Simulation summary

[LDA on PBEsol geometries] rhodium (Fm-3m), randomly distributed substitutional Si on Rh sites, 5.8 for every 100 atomic sites of the perfect crystal: density of states at the Fermi level = 1.2 states/(eV atom)
[RPBE on rescaled r2SCAN geometries] niobium disilicide (P6_222), isolated 0.88 nm thick (0001) slab, 4 ML thick: density of states at the Fermi level = 0.777 states/(eV atom)
[PBEsol on rescaled r2SCAN geometries] titanium trialuminide (I4/mmm), isolated 0.69 nm thick (112) slab, D022 structure, 3 atomic layers (remark: functionals differ widely on its moments): density of states at the Fermi level = 0.942 states/(eV atom)
[LDA on PBEsol geometries] scandium monosilicide (Cmcm), randomly distributed substitutional Sc on Si sites, 6.2 defects per 100 lattice sites, i.e. 12% of the Si sublattice: density of states at the Fermi level = 0.72 states/(eV atom)